First-principles data

| Compound | System | Method | Remark | Fixed-geometry +1 → 0 level above the valence-band edge of 4H-SiC [eV] | E_relax after vertical transition (+1 → 0) [eV] | ΔQ (+1/0) [amu^½ Å] |
|---|---|---|---|---|---|---|
| O vacancy near the SiO₂ interface on the polar faces of 4H-SiC (model 3) | 0.6 Å into the amorphous SiO2 from interface 2, the C face, (000-1), of 4H-SiC against SiO2, at a site bonded to 1 C + 1 Si | hybrid DFT (HSE06) | one site in one model; one charge is only metastable; not converged with the cell's size; this method missed its lab check; includes rebonding | 2.08 | 3.75 | 11.8 |